TlAsF6 [#148]
functional: HSE06
formation enthalpy: -2.26 eV atom⁻¹

SrAuZn3 [#107]
functional: PET-OMAD-S (machine-learned potential)
formation enthalpy: -0.36 eV atom⁻¹

Hg4S2SeTe [#8]
functional: r2SCAN
formation enthalpy: -0.20 eV atom⁻¹

K2Pt3Te4 [#69]
functional: HSE06
formation enthalpy: -0.77 eV atom⁻¹

MoBr3 [#167]
functional: mBEEF
remark: not the ground state
formation enthalpy: -0.67 eV atom⁻¹
measured: MoBr3 (phase not stated): formation enthalpy = -283.7 kJ/mol, or -0.7351 eV/atom (298.15 K, equilibrium measurements)

Rb3Ag3Sb2 [#166]
functional: r2SCAN
formation enthalpy: -0.42 eV atom⁻¹

Sn2S2SeTe [#156]
functional: rVV10
formation enthalpy: -0.29 eV atom⁻¹

Cs2Be2PAs [#187]
functional: PET-OMat-S (machine-learned potential)
formation enthalpy: -0.32 eV atom⁻¹